DFT results

When ordered Sc0.6Al0.4N [Immm] (+4.5% shear strain between [100] and [001]) is calculated with DFT-PBE, the computed VBM–CBM gap is 0.6 eV.

We ran DFT (r2SCAN) on Heusler MnCo2Sb [Fm-3m] (remark: doubtful) and found that its density of states within about 0.2 eV of the Fermi energy is 0.195 states/eV per atom and its spin polarisation near the Fermi level is 99.76 %.

We ran DFT-PBE on Y3TlZnP4 [P-43m] (-0.8% biaxial strain in the (001) plane) and found that its εs is 12.

We ran DFT-PBE on ordered Cs0.5Rb0.5GeCl3 [Pm] and found that its computed minimum direct band gap is 3.846 eV.

When LiZrPt2 [Fm-3m] is calculated with DFT-PBEsol, the cell parameter a is 6.343 Å, the calculated density is 12.71 g/cc, the average distance from each atom to its closest neighbor is 2.747 Å, the shortest bond length from Zr to its first coordination sphere is 2.747 Å and the longest center-to-vertex distance in the Zr coordination polyhedron is 2.747 Å.

When MnFePtNi5 [Immm] is calculated with PW91, the total magnetic moment per atom is 1.2 μB/atom.

We ran RPBE on NbCo2NiSi2 [Pmn21] and found that its density of states within about 0.4 eV of the Fermi energy is 0.755 states/eV per atom.

When Co2AuGe2 [Pmma] is calculated with DFT-PBE, the E_f is -0.1 eV atom⁻¹.

We ran PET-OMat-S (machine-learned potential) on Ti2CrCN2 [P-3m1] (-1.5% biaxial strain in the (11-20) plane) and found that its strain energy per atom is 7.047 meV/atom and its avg. in-plane stress (+ = tension) is -8.095 GPa.

We ran PET-OMAD-S (machine-learned potential) on Y2Sc4AlN7 [Imm2] (+3% uniaxial strain along [100], other dimensions held) and found that its strain energy per atom is 12.13 meV/atom and its uniaxial stress (+ tensile, − compressive) is 10.72 GPa.

We ran LDA+U on cubic lanthanum cobalt oxide [Pm-3m] (remark: doubtful) and found that its maximum local spin moment is 0.000 μ_B.

When lithium indium ditelluride (LiInTe2) [P-4m2] is calculated with DFT-PBE, the bulk modulus B is 25 GPa.

When TiHf2NbO8 [Pmmm] is calculated with SCAN (remark: doubtful: it includes the strain energy of another functional's geometry), the E_f is -3.4 eV atom⁻¹.

When titanium(IV) sulfide (TiS2) [P-3m1] is calculated with GFN1-xTB (tight binding) (remark: doubtful: it relaxed to a cell whose proportions differ from the given one's by over 8%), the density of states within about 0.2 eV of the Fermi energy is 0.356 states/eV per atom and the average band velocity magnitude at EF is 1.002 10⁵ m/s.

We ran PW91 on Hf2TiCN2 [I4mm] and found that its density of states within about 0.2 eV of the Fermi energy is 0.316 states/eV per atom.

When tin monocarbide (SnC) [P63/mmc] is calculated with rev-vdW-DF2, the calculated density is 5.243 g/cc, the average distance from each atom to its closest neighbor is 2.075 Å, the cell parameter a is 3.593 Å, the c lattice constant is 7.404 Å and the average distance from the Sn site to its 3 nearest neighbors is 2.075 Å.

We ran DFT (LDA) on Ba3Y2O5F2 [I4/mmm] and found that its me* is 0.45 m_0.

When Si2GeSn [R3m] (-1.5% biaxial strain in the (10-10) plane) is calculated with DFT-PBE, the density of states within about 0.2 eV of the Fermi energy is 0.061 states/eV per atom, the strain energy per atom is 5.074 meV/atom and the avg. in-plane stress (+ = tension) is -2.140 GPa.

When YLuO3 [P-3m1] is calculated with DFT-PBEsol, the harmonic mean of the directional hole effective masses is 0.869 m_0.

When PbCd2Se3 [Imm2] is calculated with DFT-PBEsol, the E_f is -0.4 eV atom⁻¹.

When ordered Sn0.25Ge0.375Si0.375 [Cm] is calculated with DFT-PBEsol, the shortest bond length from Ge to its first coordination sphere is 2.406 Å and the longest center-to-vertex distance in the Ge coordination polyhedron is 2.626 Å.

We ran DFT-PBEsol on colquiriite lithium calcium hexafluoroaluminate (-0.75% biaxial strain in the (0001) plane) and found that its strain energy per atom is 0.726 meV/atom and its avg. in-plane stress (+ = tension) is -0.859 GPa.

When Pb4Zr2Sb2O13 [Imm2] (-1.2% uniaxial strain along [100]) is calculated with DFT-PBEsol, the mean atomic volume is 14 Å^3/atom.

When cadmium metaarsenate (CdAs2O6) [P-31m] is calculated with MS2, the computed minimum direct band gap is 2.517 eV.